We ran DFT-PBEsol on ZnCuYGe2 (space group I4mm) and found that its E_form is -0.4 eV atom⁻¹.